Simulation summary

When an ordered monolayer of the thiol C11H24S (R-SH → RS* + ½ H2, R = undecyl) on bare Ru(0001) (5.29 molecules per nm², 1 per cell) is calculated with optB88-vdW on rev-vdW-DF2 geometries (remark: not checked against measurements; noisy by about 0.05 eV), the φ (uncoated substrate) is 5.31 eV. When an ordered monolayer of the carboxylic acid C7H5F9O2 (R-COOH → RCOO* + ½ H2, R = 1H,1H,2H,2H-perfluorohexyl) on pristine Cu(111) (3.64 × 10¹⁴ molecules/cm², 2 per cell) is calculated with optB88-vdW on rev-vdW-DF2 geometries (remark: not checked against measurements; noisy by about 0.05 eV), the φ (uncoated substrate) is 5.06 eV.